Bi4Sb2Se9 (P-3m1) by r2SCAN+rVV10 => K0 35 GPa
ZrReSi (P-62m) by r2SCAN => formation enthalpy -0.83 eV/atom
Sc5Se4S (I4/m) by r2SCAN+rVV10 => formation enthalpy -1.90 eV/atom
TiTa2Mo (Immm) by r2SCAN => formation enthalpy -0.07 eV/atom